[r²SCAN+rVV10] SrCaHgP2 in #36: calculated VBM–CBM gap = 0.84 eV
[r²SCAN+U+rVV10] KTl2CrBr6 in R-3: hole effective mass in the ab plane = 1.4 m_0, hole mass parallel to the c-axis = 2.5 m_0
[r²SCAN+rVV10] Ba2BePuS5 in Cmc21: ΔH_f = -1.95 eV per atom
[DFT (r2SCAN)] InZr4N3 in P63/mmc: Im ε_inter at ħω = 3 eV = 8.3, Im ε_inter at ħω = 5 eV = 7.4
[r²SCAN+rVV10] C12H16FeN6O2S2 in #2, Mössbauer signal from 57Fe nuclei: isomer shift at Fe nuclei relative to bcc Fe = 0.42 mm/s, Fe Mössbauer ΔE_Q = 0.99 mm/s, EFG tensor eigenvalue V_zz for Fe = 5.79 ×10²¹ V/m², Fe-site field-gradient asymmetry parameter = 0.41
[DFT (r2SCAN)] CsKTl2F4 in #10: number of 6p electrons per thallium atom in filled states = 0.5, centre of gravity of the occupied Tl 6p states with respect to the top of the valence band = -2.93 eV, number of 2p electrons per fluorine atom in filled states = 5.7, centre of gravity of the occupied F 2p states with respect to the top of the valence band = -2.25 eV
[DFT (r2SCAN)] Rb2KTlF6 in #12: average Bader charge of Rb = 0.91 e, average Bader charge of K = 0.89 e, average Bader charge of Tl = 1.91 e, average Bader charge of F = -0.77 e
[DFT (r2SCAN)] Ta4CrMn3 in #123: number of 5d electrons per tantalum atom in filled states = 4.0, centre of gravity of the occupied Ta 5d states with respect to the Fermi energy = -2.65 eV, number of 3d electrons per chromium atom in filled states = 5.2, centre of gravity of the occupied Cr 3d states with respect to the Fermi energy = -1.69 eV, number of 3d electrons per manganese atom in filled states = 6.0, centre of gravity of the occupied Mn 3d states with respect to the Fermi energy = -1.84 eV
[DFT (r2SCAN)] MoNi2Rh in #25: unscreened plasma frequency = 3.22 eV, Fermi-surface rms average of v_F = 2.70 ×10⁵ m/s, bulk resistivity × electron mean free path = 13.9 ×10⁻¹⁶ Ω m², lowest plasma frequency ω_p = 2.94 eV, plasma frequency along the direction where it is highest = 3.58 eV, ρλ product along the best axis = 11.6 ×10⁻¹⁶ Ω m²
[r²SCAN+rVV10] Bi3S4Cl in #12: electron m* (∥ b) = 0.13 m_0, electron effective mass along a direction 6° from [100] = 0.18 m_0, electron m* at 6° relative to the a–b plane normal = 0.28 m_0
[r²SCAN+U shifted to the HSE06 gap] MnAl2TiO6 in R3: refractive index extrapolated to infinite wavelength = 2.04, ε_inf = 4.15, real refractive index (589 nm) = 2.11, long-wavelength Δn = 0.056, refractive-index anisotropy at 589 nm = 0.060, ν_d = 17
[DFT (r2SCAN)] Y2Mg2Fe in I4/mmm: unscreened plasma frequency = 3.43 eV, Fermi-surface rms average of v_F = 3.84 ×10⁵ m/s, bulk resistivity × electron mean free path = 20.1 ×10⁻¹⁶ Ω m², lowest plasma frequency ω_p = 2.76 eV, plasma frequency along the direction where it is highest = 3.73 eV, ρλ product along the best axis = 18.9 ×10⁻¹⁶ Ω m²
[DFT (r2SCAN)] SrCa2Pd7Pt2 in #166: Im ε_inter at ħω = 0.5 eV = 50, Im ε_inter at ħω = 0.75 eV = 47, Im ε_inter at ħω = 1 eV = 48, Im ε_inter at ħω = 1.25 eV = 36, Im ε_inter at ħω = 1.5 eV = 24, Im ε_inter at ħω = 2 eV = 20
[r²SCAN+U] FePtSnO6 in P42nm: average volume of iron atoms by Bader partitioning = 7.6 Å³, average volume of platinum atoms by Bader partitioning = 11.8 Å³, average volume of tin atoms by Bader partitioning = 10.0 Å³, average volume of oxygen atoms by Bader partitioning = 11.9 Å³
[DFT (r2SCAN)] Cu5Zn in #12: N_3d(E_F) of Cu in states/(eV·Cu atom) = 0.090, N_3d(E_F) of Zn in states/(eV·Zn atom) = 0.008
[DFT (r2SCAN)] dinickel silicide in #59: number of 3d electrons per nickel atom in filled states = 8.9, centre of gravity of the occupied Ni 3d states with respect to the Fermi energy = -2.25 eV, number of 3p electrons per silicon atom in filled states = 3.1, centre of gravity of the occupied Si 3p states with respect to the Fermi energy = -4.98 eV